trigonal AlCl6CsPb (space group P312)
functional: TASK
electron effective mass m*: 2.03 m_e

RbY2CsS4 (space group P-6m2)
functional: r2SCAN
electron effective mass m*: 0.55 m_e